Formula & Symmetry & Theory & Mixing enthalpy with respect to P21/m YSeO$_3$F and P21/m ScSeO$_3$F [meV per atom] \\
\hline
YScSe$_2$O$_6$F$_2$ & Pm, no. 6 & HSE & 21.23 \\